First-principles data

| Formula | Space group | Functional | Remark | Result |
|---|---|---|---|---|
| LiAlPBr | R3m | PET-OMAD-S (machine-learned potential) | - | C11 34.02 GPa; C12 45.88 GPa; C13 8.73 GPa; C33 29.27 GPa; C44 2.12 GPa |
| CuZnH3 | Pm-3m | DFT (PBEsol) | doubtful: the cell is unstable against strain in DFT | C11 84.62 GPa; C12 80.87 GPa; C44 -46.71 GPa |
| Ru3Cu3Al2 | R-3m | MACE-MPA-0 (machine-learned potential) | - | C11 268.4 GPa; C12 171.8 GPa; C13 103.7 GPa; C33 326.1 GPa; C44 22.78 GPa |
| LiCu2 | I4/mmm | PET-OMat-S (machine-learned potential) | - | C11 59.10 GPa; C12 85.67 GPa; C13 62.81 GPa; C33 93.44 GPa; C44 53.64 GPa |
| ScBN2 | R-3m | SevenNet-0 (machine-learned potential) | doubtful: the cell is unstable against strain in DFT | C11 -217.9 GPa; C12 919.5 GPa; C13 153.3 GPa; C33 601.8 GPa; C44 -25.13 GPa |
| ScAl2BAs4 | P3m1 | PET-MAD-S 1.6 (machine-learned potential) | - | C11 109.4 GPa; C12 40.14 GPa; C13 45.61 GPa; C33 173.0 GPa; C44 -414.6 GPa |
| Mg4PbP2As2 | P4/mmm | MACE-MPA-0 (machine-learned potential) | - | C11 71.38 GPa; C12 36.92 GPa; C13 31.24 GPa; C33 56.90 GPa; C44 -25.54 GPa |
| ScRuZn2 | Fm-3m | SevenNet-0 (machine-learned potential) | - | C11 90.86 GPa; C12 102.2 GPa; C44 17.84 GPa |